Computed values

## interstitial carbon near the 4H-SiC(0001)/Al₂O₃ interface, 3.6 Å into the 4H-SiC from interface 2, the C face, (000-1), of 4H-SiC against Al2O3, bonded to 1 C + 3 Si at charge +2, bonded to 1 C + 3 Si at charge -2
HSE06 hybrid DFT results
remark: one site in one model; includes a wider rearrangement of the stack; not converged with the cell's size; this method missed its lab check
effective correlation energy U (negative for negative-U behavior), charge state +1: -0.41 eV
effective correlation energy U (negative for negative-U behavior), charge state 0: 1.07 eV
effective correlation energy U (negative for negative-U behavior), charge state -1: 0.46 eV

## interstitial O near the interface of SiO2 on the polar faces of Al0.25Ga0.75N, 0.4 Å into the amorphous SiO2 from interface 2, the N face, (000-1), of Al0.25Ga0.75N against SiO2, bonded to 1 N + 1 Si at charge +1, bonded to 1 Al + 1 Ga + 1 Si at charge -2
r2SCAN meta-GGA results
remark: one site in one model; not converged with the cell's size; the same calculation in HSE06 missed its lab check
effective correlation energy U (negative for negative-U behavior), charge state -1: -0.57 eV

## C interstitial near the interface of SiO₂ on both c-plane faces of 4H-SiC (model no. 3), 3.6 Å into the 4H-SiC from interface 2, the C face, (000-1), of 4H-SiC against SiO2, bonded to 1 C + 3 Si at charge +2, bonded to 1 C + 3 Si at charge -2
HISS results
remark: one site in one model; the same calculation in HSE06 missed its lab check
effective correlation energy U (negative for negative-U behavior), charge state +1: 0.85 eV

## near-interface Cu_In in an a-HfO₂/a-In₃GaZn₂O₈ stack, 0.6 Å into the amorphous In3GaZn2O8 from interface 2, at a site bonded to 6 O
TASK results
remark: one site in one model; includes a wider rearrangement of the stack; involves a charge at which the stack's own anions bond to each other; not converged with the cell's size
effective correlation energy U (negative for negative-U behavior), charge state 0: 1.85 eV

## O_i in a-InGaZnO₄ (quench rate 270 K/ps), at a site where it rests at charge 0 as a peroxide ion, with O bonded to Zn at 2.01 Å, Zn at 2.05 Å, In at 2.34 Å, and O bonded to Zn at 2.06 Å, Ga at 2.14 Å
HISS results
remark: a learned potential made the glass; not checked against measurements, and a related check on crystals missed; a single hole may be bound too weakly; one site in one model; includes a lasting rearrangement of the glass; a lower form of another sort isn't counted
effective Hubbard correlation energy U of the defect: -0.81 eV

## H_i in the interfacial region of HfO₂ on Ge(001), 0.4 Å into the Ge from interface 2, the lower (001) face of Ge against HfO2, bonded to 1 O at charge +1, bonded to 1 O at charge -1
TASK results
remark: one site in one model; includes a wider rearrangement of the stack; its rebonding leaves an atom further out short of a bond; the H stays a proton, with its electrons on the stack's own atoms; its depth differs with its charge; the same calculation in HSE06 missed its lab check
effective correlation energy U (negative for negative-U behavior), charge state 0: -3.69 eV

## an Al vacancy near the interface of Si3N4 on the polar faces of Al0.25Ga0.75N, 1.4 Å into the Al0.25Ga0.75N from interface 2, the N face, (000-1), of Al0.25Ga0.75N against Si3N4, at a site bonded to 4 N
r2SCAN meta-GGA results
remark: one site in one model; includes a wider rearrangement of the stack; the same calculation in HSE06 missed its lab check
effective correlation energy U (negative for negative-U behavior), charge state +2: -0.19 eV

## interstitial O near the interfaces of the Si(110)/SiO₂/HfO₂ stack, 1.6 Å into the amorphous HfO2 from interface 3, the second interface of SiO2 with HfO2, bonded to 2 Hf + 1 O at charge 0, bonded to 3 Hf at charge -2
HISS results
remark: one site in one model; the defect moves or rebonds away from this site; its depth differs with its charge; the same calculation in HSE06 missed its lab check
effective correlation energy U (negative for negative-U behavior), charge state -1: -1.01 eV